First-principles data

reaction Al(C2H5)2(Cp)* → Al(C2H5)(Cp)* + C2H5* on Al/Ir-terminated IrAl(110)
functional: harmonic transition-state theory on rev-vdW-DF2
remark: this method missed its lab check on barriers; an adsorbate's ring lies on the surface, and has nearly left its metal
log10 of the rate constant of the forward reaction in s⁻¹ at 200 °C: 8.9
log10 of the rate constant of the forward reaction in s⁻¹ at 300 °C: 9.7
log10 of the rate constant of the forward reaction in s⁻¹ at 400 °C: 10.3
log10 of the site-normalized backward rate constant in s⁻¹ at unit coverages, 300 °C: 5.7

clean Co(0001) surface, surface Co atom (bonded to 9 Co, and to 2 C and Co of the adsorbate; 0.2 Å above the adsorbate-free surface's top heavy atom; one of 2 alike) beside intact adsorbed CoCp2, surface coverage 1.19 nm⁻²
functional: r2SCAN ΔSCF on r2SCAN+rVV10 geometries
remark: its lab check passed, but had no case like this; partly dissociated, with a bond stretched by over 18%; at best metastable, as a reacted form is lower; about the mean of a spin-split line
ΔE_B(Co 2p3/2) relative to the substrate line: -0.09 eV
initial-state Co 2p3/2 chemical shift referenced to the substrate signal: -0.15 eV
final-state (screening) contribution to the Co 2p3/2 binding energy shift from the substrate line: 0.06 eV

O2 adsorbed on zinc-blende ZnS(110), with one H2S for each top Zn, a third of them split into SH and H, coverage 0.82 per nm², reacted: split into OH2 (with H2 from the surface, on Zn) and O (on S), 1 O-O bond opened
functional: r2SCAN+rVV10
remark: not checked against measurements; other products may be lower
reaction energy for chemisorption from the gas, with reaction at the surface (negative = exothermic): -2.88 eV

vitreous AlN, reaction Al-N + H2S → Al-SH + H-N of one molecule with one Al-N bond, at one 1.81 Å bond picked for a low transition state and for a low product, with the attacked Al bonded to 4 N, and the leaving N to 4 Al at angles of 86°, 109° and 126° to the bond
functional: r2SCAN on r2SCAN+rVV10 geometries
remark: not checked against measurements; a learned potential made the glass; other bonds change too; the search is unsure in glasses with a metal
initial-state energy (molecule next to the bond) referenced to the free gas and the bare glass: 1.70 eV

Ru substituting for Ni at the Σ9 (221)[1-10] symmetric tilt grain boundary in CsCl-type NiAl, 1.35 solute atoms per nm²
functional: LAK + Landauer transport
remark: the same calculation in r2SCAN missed its lab check on pure metals' clean boundaries; a lower structure may exist; the solute hardly binds there; the solute's site lies off the boundary plane; may not be converged
change in specific resistance relative to the clean grain boundary: -0.030 fΩ m²
specific resistance: 1.15 fΩ m²
mean electron reflection probability: 54.9 %
ballistic Landauer conductance per unit area: 0.4778 ×10¹⁵ S/m²

sub-stoichiometric Pbcn HfO2 with uncompensated vacancies on 3.12% of the O sublattice, Hf32O62 supercell in its lowest-energy orientation, clamped to the -2% biaxially strained (001) plane of the polar phase
functional: PBEsol
remark: not checked against measurements
min(a_pc, b_pc, c_pc): 4.914 angstrom
middle pseudocubic lattice parameter: 5.123 angstrom
largest pseudocubic lattice parameter: 5.698 angstrom

initially bare TiN(100), then modified (N replaced by O: 2.8 per nm²), recoil ejection of TiO2 from the surface, kick along the outward normal to the group TiO2 as a whole with ligands that it shared with its neighbours, which has 3 Ti-N and 8 O-Ti bonds to the surface and whose Ti lies 0.22 Å below the highest atom, 0.71 nm² cell at 0 K, one trajectory after a recoil of 16.18 eV
functional: r2SCAN molecular dynamics
restoring force on TiO2 at 90.34 fs: 1.54 eV/Å
restoring force on TiO2 at 116.22 fs: 0.88 eV/Å
restoring force on TiO2 at 145.8 fs: 0.36 eV/Å
restoring force on TiO2 at 181.32 fs: 0.29 eV/Å

Ga-Zn-O in the amorphous phase (Ga:Zn at. ratio 1:2), Zn atom (bonded to 4 O; 3.02 Å from the defect) at an O vacancy holding one H (charge +1; as H on metal; the missing O was bonded to 3 Ga; nearest metals Ga at 1.8 Å, Ga at 1.9 Å, Ga at 2.5 Å, Zn at 3.4 Å and Zn at 3.6 Å)
functional: r2SCAN
remark: not checked against measurements; a learned potential made the glass; includes a lasting rearrangement of the glass; without the cell's charged background, about 0.2 eV higher per unit of positive charge; with the core hole its sign may differ
Zn 1s binding energy shift in the initial-state approximation, relative to the Zn mean in the pristine film: -0.08 eV
initial-state contribution to the Zn 1s binding energy shift, referenced to the same atom with no defect present: -0.09 eV

gas-phase Ta(N(CH3)2)5 + H2O2 → Ta(N(CH3)2)4(OOH) + HN(CH3)2
functional: transition-state theory with Eckart tunneling on PW6B95-D3(BJ)//ωB97X-D3(BJ)
remark: the same calculation in ωB97M-V missed its lab check on rates; part of the path wasn't followed, so the barrier may be higher; overstated, as the saddle lies below the reactants
log10 of the high-pressure-limit rate constant (cm³ molecule⁻¹ s⁻¹) at 100 °C: -12.1
log10 of the high-pressure-limit rate constant (cm³ molecule⁻¹ s⁻¹) at 200 °C: -12.8
log10 of the high-pressure-limit rate constant (cm³ molecule⁻¹ s⁻¹) at 300 °C: -13.2
log10 of the high-pressure-limit rate constant (cm³ molecule⁻¹ s⁻¹) at 400 °C: -13.4

H-passivated Si(111), reaction SiH3CH3(g) + H* → SiH2CH3* + H2(g) (exchange with a surface group; the two bonds swap partners) at a surface Si atom, 1.15 nm² surface cell
functional: ωB97M-V//r2SCAN+rVV10 with a CCSD(T) cluster correction
remark: not checked against measurements
activation energy from the adsorbed state: 2.79 eV
energy of the transition state above the separated reactants: 2.58 eV
E_b,rev referenced to the adsorbed products: 2.83 eV
maximum uphill energy along the full pathway through desorption, from any state to any later one: 2.79 eV

the aqueous cleavage of the Ge-N bond of Ge(OH)3-NHGeH3 (a cluster model of germanium oxynitride) by water, 3 further explicit waters, in pure water, associative path
functional: r2SCAN-D4/SMD//B3LYP-D4
remark: this method missed its lab check; the change with temperature is unreliable
per-bond log10 TST rate (rate in s⁻¹) in water alone at T = 80 °C: 6.3
per-bond log10 TST rate (rate in s⁻¹) in water alone at T = 160 °C: 5.7

4H-silicon carbide, vanadium at the Si position paired with a C monovacancy, 4H polytype, charge 0, spin 1/2, on the hexagonal site of C and the hexagonal site of Si, about Cs symmetry, nucleus: Si with 4 C at 1.87 to 1.89 Å, 5.17 Å from the atom with the most spin, mean of 2 alike
functional: DD-PBE0 on HSE06 geometries
remark: the isotropic part lacks core polarization
²⁹Si Fermi contact term: 13.5 MHz
anisotropic ²⁹Si hyperfine constant b (A∥ = a + 2b): 1.06 MHz